calcium nickel germanide CaNiGe [P4/nmm] by r2SCAN meta-GGA -> calcium electric field gradient (V<sub>zz</sub>) 0.14 ×10²¹ V/m², Ca-site field-gradient asymmetry parameter 0.00, modulus of the calcium nuclear quadrupole coupling e²Qq/h 0.142 MHz, highest NQR transition frequency for Ca 0.030 MHz, nickel electric field gradient (V<sub>zz</sub>) 0.33 ×10²¹ V/m², Ni-site field-gradient asymmetry parameter 0.00
SiNF [Pmn2<sub>1</sub>] by r2SCAN+rVV10 -> silicon electric field gradient (V<sub>zz</sub>) 1.79 ×10²¹ V/m², Si-site field-gradient asymmetry parameter 0.45, nitrogen electric field gradient (V<sub>zz</sub>) -5.55 ×10²¹ V/m², N-site field-gradient asymmetry parameter 0.02, modulus of the nitrogen nuclear quadrupole coupling e²Qq/h 2.74 MHz, highest NQR transition frequency for N 2.07 MHz
AuRb<sub>3</sub>BrCl [P2<sub>1</sub>/m] by r2SCAN+rVV10 -> bromine electric field gradient (V<sub>zz</sub>) 2.85 ×10²¹ V/m², Br-site field-gradient asymmetry parameter 0.83, modulus of the bromine nuclear quadrupole coupling e²Qq/h 21.3 MHz, highest NQR transition frequency for Br 11.8 MHz, chlorine electric field gradient (V<sub>zz</sub>) 0.79 ×10²¹ V/m², Cl-site field-gradient asymmetry parameter 0.85
titanium sulfide TiS<sub>2</sub> [R-3m] by r2SCAN+rVV10 -> titanium electric field gradient (V<sub>zz</sub>) -1.72 ×10²¹ V/m², Ti-site field-gradient asymmetry parameter 0.00, modulus of the titanium nuclear quadrupole coupling e²Qq/h 10.3 MHz, highest NQR transition frequency for Ti 2.21 MHz
iron silicide Fe<sub>3</sub>Si [P6<sub>3</sub>/mmc] by r2SCAN meta-GGA -> iron electric field gradient (V<sub>zz</sub>) 2.59 ×10²¹ V/m², Fe-site field-gradient asymmetry parameter 0.22, silicon electric field gradient (V<sub>zz</sub>) -0.44 ×10²¹ V/m², Si-site field-gradient asymmetry parameter 0.00
bismuth neptunium molybdenum oxide Bi<sub>2</sub>NpMoO<sub>8</sub> [C2/m] by r2SCAN+U -> bismuth electric field gradient (V<sub>zz</sub>) -11.4 ×10²¹ V/m², Bi-site field-gradient asymmetry parameter 0.03, modulus of the bismuth nuclear quadrupole coupling e²Qq/h 117 MHz, highest NQR transition frequency for Bi 19.5 MHz, molybdenum electric field gradient (V<sub>zz</sub>) 6.05 ×10²¹ V/m², Mo-site field-gradient asymmetry parameter 0.80
Bi<sub>2</sub>La<sub>6</sub>PTe<sub>3</sub> [C2/m] by r2SCAN+rVV10 -> bismuth electric field gradient (V<sub>zz</sub>) 4.05 ×10²¹ V/m², Bi-site field-gradient asymmetry parameter 0.19, modulus of the bismuth nuclear quadrupole coupling e²Qq/h 41.3 MHz, highest NQR transition frequency for Bi 6.86 MHz, phosphorus electric field gradient (V<sub>zz</sub>) -0.83 ×10²¹ V/m², P-site field-gradient asymmetry parameter 0.31
Sm<sub>2</sub>CF<sub>2</sub> [P-3m1] by r2SCAN meta-GGA -> carbon electric field gradient (V<sub>zz</sub>) -0.041 ×10²¹ V/m², C-site field-gradient asymmetry parameter 0.00, fluorine electric field gradient (V<sub>zz</sub>) 0.38 ×10²¹ V/m², F-site field-gradient asymmetry parameter 0.00